## wurtzite gallium(III) nitride [P6<sub>3</sub>mc], gallium-on-nitrogen antisite defect, charge -1, spin 1/2, about Cs symmetry, nucleus: N with 4 Ga at 1.92 to 1.96 Å, 3.28 Å from the atom with the most spin, mean of 4 alike
PBEsol on HSE06 geometries results
¹⁴N isotropic hyperfine coupling constant: 15.5 MHz
¹⁴N anisotropic hyperfine constant b (A∥ = a + 2b): 2.50 MHz
e²Qq/h (¹⁴N): -0.46 MHz
spin-up minus spin-down electron count in the atom's Voronoi cell: 0.054 electrons

## beta-silicon nitride, complex formed by silicon-site aluminum and an oxygen interstitial defect, charge +1, spin 1, about C1 symmetry, nucleus: N with 2 Si at 1.73 to 1.75 Å and 1 Al at 1.83 Å, 3.0 Å from the atom with the most spin
DD-PBE0 on HSE06 geometries results
¹⁴N isotropic hyperfine coupling constant: 9.09 MHz
¹⁴N anisotropic hyperfine constant b (A∥ = a + 2b): 11.4 MHz
spin-up minus spin-down electron count in the atom's Voronoi cell: 0.449 electrons